First-principles data

At the r²SCAN+rVV10 level, Pr-doped monoclinic HfO2 (P21/c) with Pr on 18.8% of cation sites and charge-compensating vacancies on 4.69% of O sites (stress-free, one quasi-random Hf26Pr6O61 cell) shows an average dynamical charge of Pr, Born (transverse) of 4.13 e, an average dynamical charge of Hf, Born (transverse) of 5.02 e and an average dynamical charge of O, Born (transverse) of -2.55 e.